Within r2SCAN, monoclinic CaO6Sr2U in P21/c is found to have a computed least direct gap of 2.49 eV.

zinc-blende BeS in F-43m was studied in PBEsol, with HSE06's band energies, where its ambipolar mobility equals 226 cm²/(V s).